DFT results

| Crystal | System | Method | Remark | Relative energy with respect to the ferroelectric Pca2_1 phase [meV per formula unit] |
|---|---|---|---|---|
| ZrO$_2$:La,Ce (P21/c monoclinic), La on 12.5% and Ce on 6.25% of cation sites, compensating vacancies on 3.12% of O sites | stress-free, one quasi-random Zr26La4Ce2O62 cell | r2SCAN+rVV10 | not checked against measurements; the polar phase is strongly distorted | 44.3 |
| antipolar orthorhombic Hf$_{0.5}$Zr$_{0.5}$O$_2$ (space group Pbca) in which gadolinium and germanium substitute for 12.5% and 6.25% of the cations, respectively, and 3.12% of the oxygen sites are left empty to compensate | stress-free, one quasi-random Hf13Zr13Gd4Ge2O62 cell | DFT-LDA | not checked against measurements | 5.1 |
| HfO$_2$ (Pbcn, SG 60) with tin at 6.25% of cation sites | stress-free, one quasi-random Hf30Sn2O64 cell | r2SCAN meta-GGA | not checked against measurements | -2.3 |
| P21/c ZrO$_2$ co-doped with 3.12% Sc on the cation sublattice and 1.56% F on the anion sublattice | stress-free, one quasi-random Zr31ScO63F cell | r2SCAN meta-GGA | not checked against measurements | -49.1 |